Calculated properties

r2SCAN + T-matrix and Boltzmann transport run on diamond (C), Mg_i, charge -2, no free-carrier scattering, 1e20 defects/cm³ (remark: this method missed its lab check on dopants that give free carriers) finished: mean phonon relaxation rate due to defect scattering at 4 THz = 2.0 ns⁻¹, mean phonon relaxation rate due to defect scattering at 6 THz = 21 ns⁻¹, mean phonon relaxation rate due to defect scattering at 8 THz = 300 ns⁻¹, mean phonon relaxation rate due to defect scattering at 12 THz = 250 ns⁻¹, mean phonon relaxation rate due to defect scattering at 16 THz = 230 ns⁻¹, mean phonon relaxation rate due to defect scattering at 24 THz = 210 ns⁻¹
PBEsol (partly with r2SCAN force constants) + T-matrix and Boltzmann transport run on ZnInGaO4 in R3m, Zr on In's site, ordered model, charge +1, no free-carrier scattering, 1e20 defects/cm³ (remark: the same calculation in r2SCAN missed its lab check on dopants that give free carriers; the defect's scattering is probably a little low; the change in the bonds probably reaches beyond the atoms calculated; the real, disordered material conducts heat much less well) finished: mean phonon relaxation rate due to defect scattering at 0.5 THz = 0.0039 ns⁻¹, mean phonon relaxation rate due to defect scattering at 1 THz = 0.063 ns⁻¹, mean phonon relaxation rate due to defect scattering at 1.5 THz = 0.36 ns⁻¹, mean phonon relaxation rate due to defect scattering at 3 THz = 16 ns⁻¹
PBEsol (partly with r2SCAN force constants) + T-matrix and Boltzmann transport run on cubic zinc telluride ZnTe in F-43m, Sb_Te, charge -1, no free-carrier scattering, 1e20 defects/cm³ (remark: the same calculation in r2SCAN missed its lab check on dopants that give free carriers; the defect's scattering is probably a little low; the change in the bonds probably reaches beyond the atoms calculated) finished: mean phonon relaxation rate due to defect scattering at 0.5 THz = 0.0076 ns⁻¹, mean phonon relaxation rate due to defect scattering at 1 THz = 0.47 ns⁻¹, mean phonon relaxation rate due to defect scattering at 1.5 THz = 14 ns⁻¹, mean phonon relaxation rate due to defect scattering at 2 THz = 6.6 ns⁻¹
r2SCAN + T-matrix and Boltzmann transport run on β-Ga2O3, S_O, threefold (two octahedral Ga neighbors) O site, charge +2, S relaxed off the site, no free-carrier scattering, 1e20 defects/cm³ (remark: this method missed its lab check on dopants that give free carriers; the defect's scattering is probably a little low; the longest shear waves are probably too slow) finished: mean phonon relaxation rate due to defect scattering at 1 THz = 0.81 ns⁻¹
HSE06 (partly with r2SCAN force constants) + T-matrix and Boltzmann transport run on wurtzite ZnO, Br_O, charge +1, no free-carrier scattering, 1e20 defects/cm³ (remark: the same calculation in r2SCAN missed its lab check on dopants that give free carriers; the defect's scattering is probably a little low; the longest shear waves are probably too slow) finished: mean phonon relaxation rate due to defect scattering at 0.5 THz = 0.021 ns⁻¹, mean phonon relaxation rate due to defect scattering at 1 THz = 0.50 ns⁻¹
PBEsol (partly with r2SCAN force constants) + T-matrix and Boltzmann transport run on zinc-blende AlP in F-43m, interstitial Ni, neutral, 1e20 defects/cm³ (remark: the same calculation in r2SCAN missed its lab check) finished: mean phonon relaxation rate due to defect scattering at 1 THz = 0.48 ns⁻¹, mean phonon relaxation rate due to defect scattering at 1.5 THz = 18 ns⁻¹, mean phonon relaxation rate due to defect scattering at 2 THz = 130 ns⁻¹, mean phonon relaxation rate due to defect scattering at 3 THz = 42 ns⁻¹, mean phonon relaxation rate due to defect scattering at 4 THz = 80 ns⁻¹, mean phonon relaxation rate due to defect scattering at 6 THz = 48 ns⁻¹
PBEsol (partly with r2SCAN force constants) + T-matrix and Boltzmann transport run on α-GaN, Ce_Ga, charge +1, no free-carrier scattering, 1e20 defects/cm³ (remark: the same calculation in r2SCAN missed its lab check on dopants that give free carriers; the defect's scattering is probably a little low) finished: mean phonon relaxation rate due to defect scattering at 1 THz = 0.76 ns⁻¹, mean phonon relaxation rate due to defect scattering at 1.5 THz = 7.9 ns⁻¹, mean phonon relaxation rate due to defect scattering at 2 THz = 160 ns⁻¹, mean phonon relaxation rate due to defect scattering at 3 THz = 81 ns⁻¹, mean phonon relaxation rate due to defect scattering at 4 THz = 52 ns⁻¹, mean phonon relaxation rate due to defect scattering at 6 THz = 43 ns⁻¹
HSE06 (partly with r2SCAN force constants) + T-matrix and Boltzmann transport run on 3C-SiC, Ti_C, charge +1, 1 unpaired electron, Ti relaxed off the site, like an interstitial beside a vacancy, no free-carrier scattering, 1e20 defects/cm³ (remark: the same calculation in r2SCAN missed its lab check on dopants that give free carriers; the defect's scattering is probably a little low; leaves out scattering by the defect's spin or reorientation; from a small supercell, whose images affect the defect strongly) finished: mean phonon relaxation rate due to defect scattering at 2 THz = 0.59 ns⁻¹, mean phonon relaxation rate due to defect scattering at 3 THz = 4.2 ns⁻¹, mean phonon relaxation rate due to defect scattering at 4 THz = 30 ns⁻¹, mean phonon relaxation rate due to defect scattering at 6 THz = 250 ns⁻¹, mean phonon relaxation rate due to defect scattering at 8 THz = 250 ns⁻¹, mean phonon relaxation rate due to defect scattering at 12 THz = 190 ns⁻¹